DFT results

formula & space group & system & method & remark & result & experimental value \\
\hline
SnGe$_{5}$ & P3m1, trigonal & neutral germanium vacancy (site 2 of 10), Sn-rich environment, 48 atoms per supercell & LDA & doubtful: it includes the strain energy of another functional's geometry & formation energy 2.42 eV & - \\
LaH$_{2}$Cl & R$\bar{3}$m, rhombohedral & - & rVV10 & - & hole effective mass m$_{h}$* harmonically averaged over directions 0.556 m_0; isotropic shear modulus μ (Hill approximation) 22.34 GPa; isotropic Young's modulus in the Voigt–Reuss–Hill (VRH) scheme 55.83 GPa; elastic constant C$_{11}$ 113.9 GPa; elastic constant C$_{12}$ 32.90 GPa & - \\
pyrite-type SnO$_{2}$ & Pa$\bar{3}$, cubic & - & LDA & - & calculated largest energy gap near the Fermi level 0.680 eV; calculated highest occupied to lowest unoccupied eigenvalue gap 0.680 eV & SnO2 (P42/mnm): band gap 3.6 eV (bulk) \\
CdTa$_{5}$S$_{12}$ & P3, trigonal & far configuration & HISS & - & density of electronic states g(E) within roughly 0.4 eV on either side of the Fermi level 0.260 states/eV per atom & - \\
Ir$_{2}$Ti$_{3}$Si$_{3}$ & Cmcm, orthorhombic & - & r²SCAN & - & unit cell dimension a 3.819 Å; lattice parameter b 10.03 Å; length of lattice vector c 12.38 Å & - \\
NiIrSr$_{2}$O$_{6}$ & I4/m, tetragonal & (100)-oriented surface, 5.5-Å-thick slab & r²SCAN & - & surface energy σ 1.34 J/m2 & - \\
NiPd$_{2}$Pt$_{2}$Fe$_{4}$ & C2/m, monoclinic & (100)-oriented surface, 10.7-Å-thick slab & HSE06 & - & net magnetic moment μ 1.76 μB/atom & - \\
Bi$_{3}$Pd$_{2}$Zr$_{4}$Sb$_{3}$ & Fmm2, orthorhombic & - & N12 & - & density of electronic states g(E) within roughly 0.4 eV on either side of the Fermi level 0.619 states/eV per atom & - \\
SnInTa$_{6}$ & Pm$\bar{3}$, cubic & - & PBEsol & - & calculated VBM–CBM gap 0.00 eV & - \\
GeSi$_{2}$ & I4$_{1}$/amd, tetragonal & (110)-oriented surface, hydrogen-terminated film, 5.5 Å thick & HSE06 & doubtful: the cells may differ in a second way, such as a distortion that only some of them made, so their differences needn't come from the stated change & calculated direct gap E$_{g}$,dir 2.640 eV & - \\
La3MnAlS7 & P63 & - & PBEsol+DMFT & not the ground state & largest paramagnetic-state d-shell local moment at long times 4.654 μ_B; largest instantaneous d-shell magnetic moment 4.691 μ_B & - \\
In$_{2}$SrN$_{2}$ & P6$_{3}$/mmc, hexagonal & (11$\bar{2}$0)-oriented surface, 3.5-Å-thick slab & BEEF-vdW & - & CBM depth below vacuum 2.71 eV & - \\
V3C & Pmmn & (100) surface, 8.3 Å film & r²SCAN+D3(BJ) & - & surface energy σ 3.16 J/m2 & - \\
double perovskite PtZnLa$_{2}$O$_{6}$ & - & (010)-oriented surface, 5.7-Å-thick slab & vdW-DF & doubtful: it includes the strain energy of another functional's geometry & surface energy σ 1.36 J/m2 & - \\
CoRuY$_{2}$ & Fm$\bar{3}$m, cubic & - & SevenNet-l3i5 (machine-learned potential) & - & isotropic shear modulus μ (Hill approximation) 19.59 GPa; isotropic Young's modulus in the Voigt–Reuss–Hill (VRH) scheme 54.63 GPa; elastic constant C$_{11}$ 149.7 GPa; elastic constant C$_{12}$ 54.95 GPa; elastic constant C$_{44}$ 9.79 GPa; ν$_{VRH}$ 0.395 & - \\
InAuCo & P3m1, trigonal & (11$\bar{2}$0)-oriented surface, 4.4-Å-thick slab & PBEsol & - & net magnetic moment μ 0.52 μB/atom & - \\
LiAg4Zn4 & I4/mmm & - & HSE03 & - & calculated VBM–CBM gap 0.00 eV & - \\
WUB$_{4}$ & Cmmm, orthorhombic & zirconium incorporated on the uranium sublattice, 1/4 substitution & HSE06 & doubtful & total magnetic moment per cell 5.16 μ_B & - \\
Mo$_{2}$V$_{7}$ & C2/m, monoclinic & (001)-oriented surface, 8.5-Å-thick slab & HSE06 & - & calculated VBM–CBM gap 0.00 eV & - \\
CdSnSCl2 & Cmcm & sheet, 1 layer & HSE06 & - & calculated direct gap E$_{g}$,dir 3.930 eV & - \\
HgSnBi2 & Fm-3m & Ga substituting for Sn, 1 in 8 & PBEsol & - & density of electronic states g(E) within roughly 0.4 eV on either side of the Fermi level 0.610 states/eV per atom & - \\
SnPd$_{2}$La$_{2}$ & - & (100)-cut slab, ~12 Å thick, indexed on the ordered crystal's axes, outermost La replaced by Lu & HSE06 & - & density of electronic states g(E) within roughly 0.2 eV on either side of the Fermi level 0.358 states/eV per atom & - \\
MgCd2S3 & Cm & neutral Cd vacancy (site 4 of 4), 36-atom cell, from the pure elements & PET-OMat-S (machine-learned potential) & - & formation energy 3.98 eV & - \\
SnZn$_{2}$SiN$_{4}$ & I$\bar{4}$, tetragonal & neutral antisite zinc on the silicon sublattice, relative to the pure elements, supercell of 40 atoms & BLYP+D3 & doubtful: it includes the strain energy of another functional's geometry & formation energy 5.84 eV & - \\